1. CH3OH adsorbate on Ru(0001) with a preadsorbed Me-amd density of 3.1 nm⁻², 1.59 nm² cell, Me-amd: N,N'-dimethylacetamidinate: r2SCAN+rVV10//rev-vdW-DF2 (remark: the same calculation in rev-vdW-DF2 missed its lab check on clean surfaces; the clean surface's cell may differ in width; it binds differently on the clean surface) shift in adsorption energy vs. the clean surface (positive if weaker) 0.57 eV
2. atomic N on MeCp/Ir(111) (1.9 MeCp per nm²), periodic surface cell of 1.61 square nanometres: RPBE//rev-vdW-DF2 (remark: the same calculation in rev-vdW-DF2 missed its lab check on clean surfaces; the clean surface's cell may differ in width) shift in adsorption energy vs. the clean surface (positive if weaker) 0.11 eV